compound & system & theory & remark & E$_B$(O 1s) − ⟨E$_B$(O 1s, defect-free film)⟩ [eV] \\
\hline
melt-quenched amorphous InGaZnO$_4$ (quench rate 270 K/ps) & O atom (neighbours Ga at 1.86 Å (which has 4 O), Zn at 1.96 Å (5 O), In at 2.22 Å (6 O), In at 2.30 Å (5 O); 1.55 Å from the defect) at an O vacancy (charge +2; the missing O was bonded to 3 In and 1 Zn; nearest metals In at 1.8 Å, Zn at 2.2 Å, In at 2.4 Å, In at 2.6 Å and Zn at 3.3 Å) & LAK ΔSCF on r2SCAN geometries & not checked against measurements; a learned potential made the glass; includes a lasting rearrangement of the glass; without the cell's charged background, about 0.2 eV higher per unit of positive charge & 0.86 \\